Computed values

According to DFT-r2SCAN, chalcopyrite NaPN2 has a calculated density of 3.17 g/cm^3, a decomposition energy ΔE_d (compound minus competing phases) of -210 meV atom⁻¹ and a cohesive energy per atom of 4.31 eV per atom.
According to r²SCAN+rVV10, CsHS3 in P2_1 has a calculated density of 2.87 g/cm^3, a decomposition energy ΔE_d (compound minus competing phases) of 29 meV atom⁻¹ and a cohesive energy per atom of 3.04 eV per atom.
According to DFT-r2SCAN, SrCu2Sb2 in P4/nmm has a calculated density of 6.79 g/cm^3, a decomposition energy ΔE_d (compound minus competing phases) of -2 meV atom⁻¹, a cohesive energy per atom of 3.44 eV per atom and a Fermi-level density of states of 0.29 per eV per atom.
At the DFT-r2SCAN level, Y3IrO7 in Cmcm shows a calculated density of 6.66 g/cm^3, a decomposition energy ΔE_d (compound minus competing phases) of -2 meV atom⁻¹ and a cohesive energy per atom of 6.52 eV per atom.
According to DFT-r2SCAN, K3Ca(BO3)2 in C2/m has a calculated density of 2.57 g/cm^3, a decomposition energy ΔE_d (compound minus competing phases) of 23 meV atom⁻¹, a cohesive energy per atom of 5.24 eV per atom and a Fermi-level density of states of 0.37 per eV per atom.
According to DFT-r2SCAN, zinc-blende GaSb in F-43m has a calculated density of 5.51 g/cm^3, a decomposition energy ΔE_d (compound minus competing phases) of -232 meV atom⁻¹ and a cohesive energy per atom of 2.92 eV per atom. When GaSb (F-43m) is measured, the density is 5.619 g/cm³ (sphalerite) and the cohesive energy is 580 kJ/mol (zinc blende).
According to DFT-r2SCAN, Sr3Mg3Hg8 in Immm has a calculated density of 8.86 g/cm^3, a decomposition energy ΔE_d (compound minus competing phases) of 14 meV atom⁻¹, a cohesive energy per atom of 1.44 eV per atom and a Fermi-level density of states of 0.44 per eV per atom.
At the DFT-HSE06 level, La3GaTe2 in C2/m shows a calculated density of 6.17 g/cm^3 and a decomposition energy ΔE_d (compound minus competing phases) of 29 meV atom⁻¹.